Computed values

At the PBEsol level, BHg2LiSe4 (space group I-4) (ε_biax = +1.5% in the (001) plane) (remark: doubtful) shows a static relative permittivity of 18.0.
According to PBEsol, AlScSe3TeZn (space group P1) has a static relative permittivity of 10.8.
According to r2SCAN, InNbO4 (space group F-43m) has a static relative permittivity of 4.0.
According to r2SCAN, Ag2CdSiS4 (space group Pmn21) (-1.2% biaxial strain in the (010) plane) has a static relative permittivity of 8.7.
At the PBEsol level, O6Pt2Zr (space group P-31m) shows a static relative permittivity of 18.3.
At the PBEsol level, Ga2AlBN4 (space group P-42m) shows a static relative permittivity of 10.3.
According to r2SCAN+D4, Cs3TeO4F (space group P-43m) has a static relative permittivity of 6.8.
According to PBEsol, Rb2SnHg2Te4 (space group C2/m) (remark: doubtful) has a static relative permittivity of 32.6.
At the r2SCAN level, MgO6Zn5 (space group P-3m1) shows a static relative permittivity of 21.0.
According to r2SCAN, BiKLi2S4 (space group I-42m) has a static relative permittivity of 8.6.
At the PBEsol level, CaS3 (space group Aea2) (ε_biax = -2.25% in the (001) plane) (remark: doubtful) shows a static relative permittivity of 14.1.
At the PBEsol level, Ba4GeS4Se4Si (space group Pm) (-1.5% uniaxial strain parallel to [010]) shows a static relative permittivity of 11.9.